An In atom (bonded to 5 O; 3.95 Å from the defect) at an O vacancy holding one H (charge +1; as H on metal; the missing O was bonded to 2 In, 1 Ga and 1 Zn; nearest metals In at 2.1 Å, Zn at 2.2 Å, In at 2.2 Å, Ga at 2.4 Å and In at 3.6 Å) in amorphous multicomponent oxide with In, Ga and Zn cations in a mole ratio of 10:1:1 was studied in r²SCAN (remark: such values missed their lab check, which had only other elements; a learned potential made the glass), where its ¹¹⁵In nuclear quadrupole coupling constant (C_Q) equals 195 MHz and its quadrupolar asymmetry equals 0.41.
substitutional N at the O site in amorphous Ga₂O₃ (at an O site originally bonded to Ga at 1.82 Å, Ga at 1.87 Å, Ga at 2.16 Å) was studied in HSE (remark: a learned potential made the glass; not checked against measurements, and a related check on crystals missed; the RPA puts such levels lower in energy; one site in one model), where its E_c − ε(+/-) equals 1.64 eV.
An I atom (bonded to Si of the surface) of reacted TiI4 (split into I3Ti (on Si) and I (on Si)) on bare Si(100), with buckled dimers (p(2×2)) (coverage 0.85 per nm²) was studied in r2SCAN on r2SCAN+rVV10 geometries (remark: other products may be lower), where its ground-state q_Bader(I) equals -0.55 e, its I Bader charge (core-hole state, incl. hole charge) equals 0.07 e and its number of electrons gained by the adsorbate on core-hole formation from Bader analysis, which overestimates the charge transfer equals 0.29.
a freestanding (001)-oriented HfO₂ thin film 8 cation layers thick, cut from the ferroelectric orthorhombic Pca2_1 phase (polar axis c, with 2 H2O taken up on each face and 1 × (H⁺ taken off on the positive face and H⁺ added on the negative face) per 26 Å² cell) was studied in one-shot HSE06 on r2SCAN+rVV10 orbitals and geometries (remark: not checked against measurements; sensitive to the arrangement of H; the k-mesh can miss a band edge), where its χ (bulk CBM, P⁺ surface) equals 0.64 eV and its E_ea relative to the bulk conduction-band edge (negatively polarised face) equals -0.28 eV.
Within PBEsol at r2SCAN's lattice, Hf on Si's site next to interstitial O in α-quartz SiO2 (P3221) (charge -1, C1 symmetry, atom: the defect's O, with 1 Si, 1 Hf and 1 O as neighbours) is found to have a highest single-atom vibrational wavenumber with all other atoms frozen of 554 cm⁻¹.
Within PBEsol on rescaled r2SCAN geometries, an unsupported Ø 2.04 nm nanowire with [110] axial orientation, made of cubic Ag (Fm-3m, no. 225) (55 atoms per repeat, 300 K, current along the wire) (remark: not checked against measurements; the k-mesh may miscount a channel) is found to have a G_ball (ΔE_F = -0.2 eV) of 35.8 G₀, a G_ball (ΔE_F = -0.1 eV) of 36.7 G₀, a G_ball (ΔE_F = +0.1 eV) of 35.0 G₀ and a G_ball (ΔE_F = +0.2 eV) of 32.9 G₀.
Within optB86b-vdW on r2SCAN geometries, Mo_Ni in cubic NiAl (Pm-3m, no. 221) (rich limits set by the pure elements or spontaneous vacancies, ignoring other compounds) (remark: not checked against measurements) is found to have a solution energy of Mo under Ni-rich conditions, relative to bulk Mo of 1.90 eV and a solution energy of Mo under Al-rich conditions, relative to bulk Mo of 0.84 eV.
Within DFT-LDA, polar orthorhombic (Pca21) HfO₂ with Y on 6.25% of the cation sites and F on 3.12% of the anion sites (stress-free, one quasi-random Hf30Y2O62F2 cell, lowest unconstrained path found for polarization reversal in 32 formula units) (remark: not checked against measurements) is found to have an energy barrier for polarization reversal of 48.4 meV per formula unit.
The reaction La-O + HF → La-F + H-O of one molecule with one La-O bond in amorphous La2O3 (at one 2.36 Å bond picked for a low transition state, with the attacked La bonded to 6 O, and the leaving O to 3 La at angles of 106° and 106° to the bond) was studied in r2SCAN+rVV10 (remark: this method missed its lab check on reaction energies; a learned potential made the glass; other bonds change too; the search is unsure in glasses with a metal; the molecule falls apart with no barrier; the attacked bond doesn't fully break), where its reaction free energy ΔG (T = 25 °C, p = 1 bar for each gas) equals -2.15 eV, its reaction free energy ΔG (T = 400 °C, p = 1 bar for each gas) equals -1.64 eV and its reaction free energy ΔG (T = 900 °C, p = 1 bar for each gas) equals -0.98 eV.
an isolated neutral Cu–Hf atom pair (lowest electronic state found, relative to the separate atoms) was studied in scalar-relativistic r2SCAN (remark: not checked against measurements), where its potential energy of interaction with the atoms 0.8 Å apart equals 401.9 eV and its potential energy of interaction with the atoms 0.9 Å apart equals 234.2 eV.
Within r²SCAN, an In atom (bonded to 5 O; 2.65 Å from the defect) at interstitial H (charge +1; as a hydroxyl; nearest metals Zn at 2.5 Å, Ga at 2.6 Å, Zn at 2.6 Å, In at 2.6 Å and In at 2.8 Å) in low-density a-InGaZnO₄ (ρ = 4.75 g/cm³) (remark: such values missed their lab check, which had only other elements; a learned potential made the glass) is found to have a ¹¹⁵In nuclear quadrupole coupling constant (C_Q) of 354 MHz and a quadrupolar asymmetry of 0.88.
Within ωB97M-V//ωB97X-D3(BJ), the gas-phase dissociative electron attachment e⁻ + BCl2(acac) → BCl2 + acac⁻ (acac: acetylacetonato) (remark: not checked against measurements) is found to have a 0 K thermochemical threshold energy of 3.12 eV.
the Σ13 (431)[-111] symmetric tilt grain boundary in diamond-cubic C was studied in r²SCAN (remark: not checked against measurements), where its grain boundary energy equals 3.504 J m-2 and its boundary excess volume V_xs per unit area equals 0.08 Å.
Within r2SCAN on r2SCAN+rVV10 geometries, a surface O atom (bonded to H, and to P of the adsorbate; 1.8 Å above the adsorbate-free surface's top heavy atom) beside reacted PH3 (split into HP (on Ir and O), OH (with O from the slab, with no bond to the surface) and H (on Ir)) on Ir(111), with a quarter layer of O in fcc hollows (2×2) (coverage 0.98 per nm²) (remark: other products may be lower) is found to have a ground-state q_Bader(O) of -1.38 e and an O Bader charge (core-hole state, incl. hole charge) of -0.89 e.
An ordered monolayer of the carboxylic acid C19H38O2 (R-COOH → RCOO* + H*, R = octadecyl, H* on a surface anion) on bare Cu₂O(111) surface (3.23 molecules per nm², 1 per cell) was studied in optB88-vdW on rev-vdW-DF2 geometries (remark: not checked against measurements; a non-stoichiometric surface may be more stable; protons moved, so the layer isn't quite the equation's product; includes a rearrangement of the surface), where its average reaction energy per adsorbate (uncoated surface and gas as reference, negative = favourable) equals -3.52 eV.
Within transition-state theory on r2SCAN+rVV10, SiHCl3 adsorbed on bare Ge(100) slab with buckled Ge–Ge dimers in p(2×2) periodicity (1.28 nm² cell, gas at 10 Pa) is found to have a log10(θ) at adsorption-desorption equilibrium for the intact molecule, 250 °C, reactions ignored of -8.1.
Within rev-vdW-DF2, CH₃CH₂CH₂CH on Si-terminated NbSi₂(10-12) (remark: this method missed its lab check) is found to have a formation energy relative to CH₄(g) and H₂(g) of 2.19 eV.
Mn_Si in 4H-SiC (4H polytype, charge -1, spin 2, on the quasi-cubic site of Si, about Cs symmetry, nucleus: Si with 4 C at 1.85 to 1.90 Å, 3.12 Å from the atom with the most spin, mean of 2 alike) was studied in DD-PBE0 on HSE06 geometries, where its atomic spin population (Voronoi partitioning) equals 0.020 electrons.
Within r2SCAN-D4//ωB97X-D3(BJ), the gas-phase reaction e + IrOF₂ → IrF₂ + O⁺ + 2e (remark: not checked against measurements; includes a large, rough spin-orbit shift) is found to have a 0 K thermochemical threshold energy of 18.54 eV.
Within scalar-relativistic PBE0, an isolated neutral Na–Cl atom pair (lowest electronic state found, relative to the separate atoms) (remark: not checked against measurements) is found to have a potential energy of interaction with the atoms 0.4 Å apart of 905.7 eV, a potential energy of interaction with the atoms 0.45 Å apart of 693.7 eV, a potential energy of interaction with the atoms 0.5 Å apart of 522.1 eV, a potential energy of interaction with the atoms 0.6 Å apart of 291.8 eV, a potential energy of interaction with the atoms 0.7 Å apart of 170.6 eV and a potential energy of interaction with the atoms 0.8 Å apart of 105.1 eV.
Within GGA-PBEsol, the A step (close-packed, with a square microfacet) on the (111) surface of Pb (Fm-3m) (unreconstructed, one layer high, from the vicinal (223) surface with terraces 14.1 Å wide, mean over the Pb atoms with 9 neighbours within 4.18 Å) is found to have an outward relaxation perpendicular to the vicinal surface relative to the bulk-terminated position of -0.07 Å and a mean bond strain with respect to the bulk crystal of -1.2 %.
Within r2SCAN+rVV10, the reaction MoCl5 → MoCl4* + Cl* at a full inhibitor layer of acetic acid (bound by AcOH + OH* → C2H3O2* + H2O; 3.9 per nm²) on amorphous Ta₂O₅ film surface with an areal OH density of 4.7/nm² (1.27 nm² cell) (remark: not checked against measurements; a lower path may exist; one patch of a glass that a learned potential made; the reference layer relaxed to a lower form; the slab has a lower form; the top may be a constrained point on the way into the layer) is found to have a transition-state energy relative to the separated reactants of -0.10 eV.
an isolated neutral S–Hf atom pair (lowest electronic state found, relative to the separate atoms) was studied in scalar-relativistic CCSD(T) (remark: not checked against measurements; lacks spin-orbit coupling, which matters here), where its potential energy of interaction with the atoms 0.9 Å apart equals 197.3 eV, its potential energy of interaction with the atoms 1.2 Å apart equals 50.76 eV, its potential energy of interaction with the atoms 1.3 Å apart equals 32.31 eV, its potential energy of interaction with the atoms 1.4 Å apart equals 19.02 eV, its potential energy of interaction with the atoms 1.5 Å apart equals 9.965 eV and its potential energy of interaction with the atoms 1.6 Å apart equals 3.809 eV.
antipolar Pbca-ZrO₂ with 6.25% of the host cations replaced by gallium and 6.25% by niobium (stress-free, one quasi-random Zr28Ga2Nb2O64 cell) was studied in r2SCAN+rVV10 (remark: not checked against measurements), where its energy relative to the polar orthorhombic Pca2_1 phase equals 4.3 meV per formula unit.